Calculated properties

trigonal GeH (P3̄m1), two-dimensional (2D) nanosheet, 1 layer thick by rev-vdW-DF2 => cleavage energy 0.16 J/m2
triclinic ordered Ge₀.₅Sn₀.₂₅Si₀.₂₅O₂ (P1), point defect Si_Ge⁰ (site 1 of 2), 36-atom simulation cell, with respect to the elemental phases by r²SCAN => formation energy -3.74 eV